Computed values

trigonal NaPdIO6 (P-31c) | r2SCAN shifted to the HSE06 gap | static index of refraction (electronic only): 2.16 | high-frequency dielectric constant ε∞: 4.65 | optical constant n at 589 nm: 2.27 | birefringence Δn at long wavelengths: 0.314 | Δn(589 nm): 0.386 | Vd: 13
BiAuOSe (P21) | r²SCAN | Bader volume averaged over Bi sites: 19.9 Å3 | Bader volume averaged over Au sites: 28.5 Å3 | Bader volume averaged over O sites: 13.6 Å3 | Bader volume averaged over Se sites: 28.3 Å3
Y2Bi (I4/mmm) | r2SCAN+rVV10 | free-carrier plasma energy without interband screening: 2.90 eV | lowest principal unscreened plasma frequency: 2.08 eV | position of the lowest plasmon resonance: 13.58 eV | percentage of solar radiation absorbed by an opaque slab: 57 % | T_lum (film thickness 10 nm): 41 % | width of the hyperbolic region: 0.00 eV
AgAu5 (Amm2) | r²SCAN | DOS at EF with SOC: 0.27 per eV per atom
ZrCo5Si3 (P63/m) | r²SCAN | shear modulus G: 105 GPa | E: 271 GPa | lateral contraction ratio ν: 0.29 | theoretical density: 7.22 g/cm^3 | bulk modulus of elasticity: 211 GPa | universal elastic anisotropy index: 0.25
tetragonal LaMg4Ir2 (P42/mnm) | r²SCAN | DOS at EF with SOC: 0.34 per eV per atom | cohesive energy Ec including the spin-orbit interaction: 3.77 eV/atom
tetragonal Nb6NiRu (I4/mmm) | r²SCAN | theoretical bandgap: 0.00 eV
orthorhombic Sr2PbS3 (Immm) | r2SCAN+rVV10 | formation energy: -1.88 eV/atom
orthorhombic CaY2Ge4O12 (Cmme) | r²SCAN | occupation n_4d per Y atom: 1.1 | band center ε_4d − E_VBM of occupied Y states: -2.72 eV | occupation n_4s per Ge atom: 0.6 | band center ε_4s − E_VBM of occupied Ge states: -7.15 eV | occupation n_4p per Ge atom: 1.0 | band center ε_4p − E_VBM of occupied Ge states: -4.00 eV
tetragonal MnRh4AuGa2 (P4/mmm) | r²SCAN | magnetization M: 0.68 μB/atom
monoclinic Tl3Pu2SnTe6 (C2/m) | r2SCAN+rVV10 | DOS at EF with SOC: 0.32 per eV per atom
hexagonal Ca3AuIn3Si2 (P-62m) | r²SCAN | ρλ along the worst axis: 46.5 ×10⁻¹⁶ Ω m²
K2PtCl6-type thallium zirconium chloride | r2SCAN+rVV10 | mean net atomic charge of Tl from Bader analysis: 0.81 e | mean net atomic charge of Zr from Bader analysis: 2.44 e | mean net atomic charge of Cl from Bader analysis: -0.68 e
tetragonal EuIr4In2Ge4 (I-42m) | r²SCAN | formation energy: -0.56 eV/atom
La10Se19 (P42/n) | r2SCAN+rVV10 | bulk-to-shear modulus ratio: 1.82 | longitudinal sound velocity vL: 4.39 km s⁻¹ | vt: 2.47 km s⁻¹ | average sound velocity: 2.75 km s⁻¹ | Debye temperature (ΘD): 275 K | κL,min: 0.59 W/(m K)
tetragonal Ba5Pb3 (I4/mcm) | r²SCAN | nearest-neighbour Pb–Pb distance: 3.08 Å | shortest Ba–Pb bond length: 3.59 Å